First-principles data

We ran SevenNet-0 (machine-learned potential) on CdGa2O4 (cadmium gallate) (P-42m, #111) (+2.4% equibiaxial strain in (001)) and found that its cell volume per atom is 15 Å³/atom.
We ran HSEsol on ZnIr2Ge (Fm-3m, #225) and found that its calculated band gap is 0.0 eV.